DFT results

Fe17Pr2N3 in R-3m, no. 166; r2SCAN; cell volume per atom: 13 Å^3/atom